Q: What does r2SCAN give for SnO2:W (P42/mnm, 6.25% of the Sn sublattice, [W] = 1.7×10²¹ cm⁻³) (periodic array of neutral dopants, at the undoped r2SCAN lattice, site symmetry mmm) (remark: not checked against measurements)?
A: The average distance from W to its nearest neighbors is 2.004 Å, the shortest distance from W to an atom in its first coordination shell is 1.975 Å, the maximum nearest-neighbor (NN) distance d_max of W is 2.019 Å, the W off-center displacement is 0.00 Å, the net magnetic moment per dopant is 1.5 μB and the average distance from the original host atom to its nearest neighbors before substitution is 2.064 Å.

Q: What does r2SCAN give for an O atom (bonded to 1 Ga and 3 Zn; 3.46 Å from the defect) at an O vacancy holding one H (charge +1; as H on metal; the missing O was bonded to 2 In and 1 Zn; nearest metals Zn at 2.1 Å, In at 2.1 Å, In at 2.1 Å, Ga at 3.0 Å and Zn at 3.5 Å) in amorphous phase of InGaZnO4 (3 K/ps quench) (remark: such values missed their lab check; a learned potential made the glass)?
A: The NQCC C_Q for ¹⁷O is 3.66 MHz and the electric field gradient asymmetry parameter is 0.19.

Task: estimate the PBE0-D3(BJ)//ωB97X-D3(BJ) result for the electron-attachment-induced cleavage of vapor-phase AlBr3(CO) into neutral AlBr2(CO) and the atomic bromine anion (remark: not checked against measurements).
Answer: 0 K thermochemical limit for the reaction 0.85 eV

Task: estimate the HSE06 on r²SCAN geometries result for an O vacancy (charge +1; the missing O was bonded to 1 Ga and 3 Zn; nearest metals Zn at 1.8 Å, Zn at 1.8 Å, Zn at 2.1 Å, Ga at 2.7 Å and In at 3.5 Å) in amorphous 1:2:1 indium-gallium-zinc oxide (remark: not checked against measurements; a learned potential made the glass; it may ionize in a larger cell; this form is never the stable one in HSE06).
Answer: RMS field spread σB of the whole In, Ga and H EPR hyperfine pattern about its center of gravity 19.4 mT, standard deviation of the complete electron paramagnetic resonance line shape from hyperfine coupling to all indium, gallium and hydrogen nuclei but the single largest contributor 14.8 mT and participation ratio (PR) of the spin density as a fraction of a roughly 170-atom cell 0.052

Task: estimate the r²SCAN+rVV10 result for the ligand transfer O* + BBr3 → O-BBr2* + Br*, which hands Br to a top In atom (originally bonded to 5 O) on pristine bixbyite In2O3(111) surface (cell area 1.78 nm²) (remark: the saddle covers only a later part of the step).
Answer: ΔE_ZPE for the barrier measured from the adsorbed state 0.00 eV and ZPE correction to ETS (referenced to separated reactants) 0.03 eV

Q: What does LDA on rescaled PBEsol geometries give for the ledge along [1-11] on the (110)-oriented surface of ruthenium monoaluminide in Pm-3m, No. 221 (unreconstructed, monatomic step, from vicinal (6 5 -1), terrace width 13.4 Å) (remark: such dipoles came out smaller than the few measured ones)?
A: The step dipole moment per repeat unit (positive when it reduces the work function) is 0.081 D.

Task: estimate the HISS result for an interstitial Rh atom (Rh_i) in 4H-carborundum in P63mc, No. 186 (μ_tot(q = 0) = 1 μB, μ_tot(q = -1) = 0 μB) (remark: the carrier changes its orbital on the way; from an extrapolated curve; such barriers missed their lab check, and real ones can be far lower).
Answer: ΔEb for hole capture, q = -1 (classical, from potential energy curves along the configuration coordinate) 1.19 eV

Task: estimate the r²SCAN+rVV10//rev-vdW-DF2 result for *BH2N(C(CH3)(NCH3))(CH3) → *BHN(C(CH3)(NCH3))(CH3) + *H over Ru(10-15) (remark: the same calculation in rev-vdW-DF2 missed its lab check).
Answer: ETS − EIS, with the adsorbed reactant as initial state 0.13 eV and apparent activation energy relative to the gas-phase reactant -3.98 eV

Task: estimate the RPBE//rev-vdW-DF2 result for NH2-covered Si-terminated CoSi2(111) (A = 1.12 nm²) (remark: not checked against measurements; the surface itself rearranges).
Answer: integral formation energy per adsorbate at 9.9 nm⁻², NH3(g)/H2(g) references -0.14 eV, integral formation energy per adsorbate at 11.7 nm⁻², NH3(g)/H2(g) references -0.05 eV, integral formation energy per adsorbate at 12.6 nm⁻², NH3(g)/H2(g) references 0.08 eV and integral formation energy per adsorbate at 16.1 nm⁻², NH3(g)/H2(g) references 0.59 eV

Task: estimate the r2SCAN result for a lattice Si atom given an initial recoil energy in silicon(IV) oxide (α-quartz form, 0 K, 180-atom system, one knock-on event transferring 39.1 eV in the [0.5 0.5 -1 -0.51] direction to an atom with 4 bonded O neighbours, aimed 36° away from one, initial line of flight missing the O site 3.4 Å ahead by 0.7 Å) (remark: not checked against measurements).
Answer: stored energy of the relaxed damage 8.24 eV

Q: What does r²SCAN+rVV10 give for a free-standing (101) film of 5 cation layers cut from tetragonal (P42/nmc) ZrO2 (indexed on a 3.6 × 3.6 × 5.2 Å cell, with 3 NH3 taken up on each face per 45 Å² cell) (remark: not checked against measurements; it may have no barrier to the lower form; only metastable)?
A: The ECoN in cation layer 1 from the surface (mean of both sides) is 6.3, the ECoN in cation layer 2 from the surface (mean of both sides) is 6.4 and the ECoN in cation layer 3 from the surface (mean of both sides) is 6.4.

Task: estimate the r²SCAN+rVV10 result for the added Zr atom (originally bonded to 6 F) carrying 2 Me2amd (the surface has 2 F fewer; Me2amd = N,N'-dimethylacetamidinate) on β-ZrF4(100) carrying one extra ZrF4 formula unit (cell area 1.54 nm²).
Answer: q_Bader(Zr) 2.69 e, Q_Bader(ligands, total) -0.98 e, outward atomic displacement of Zr 0.20 Å, d_min(Zr–surface) 2.15 Å and no. of Zr-surface bonds left 4